DFT results

gaseous Zr(vinyl)(NMe2)3⁺ (doublet, rearranged, cation of: tris(dimethylamido)(vinyl)zirconium) was studied in ωB97X-D3(BJ), where its Hirshfeld charge on the Zr atom equals 0.66 e and its Hirshfeld spin population on the Zr atom equals 0.00.